DFT results

Task: estimate the r²SCAN result for Ga5Sn2 in C2/m.
Answer: ε_2^inter(3 eV) 11 and ε_2^inter(5 eV) 3.1

Task: estimate the r2SCAN+rVV10 result for monoclinic CuCa2Cs3Cl9 in C2/m, monoclinic.
Answer: m*_h,b 3.4 m_e and hole effective mass at 22° from [10−1] 22 m_e

Task: estimate the r²SCAN result for trigonal Zn8AgSc3 in P3m1, trigonal.
Answer: R(450 nm) 51 %, R(550 nm) 55 %, R(633 nm) 64 % and R(650 nm) 65 %

Task: estimate the r²SCAN result for monoclinic Zn2Cu3Sr2 in C2/m, monoclinic.
Answer: ΔE_f -0.10 eV/atom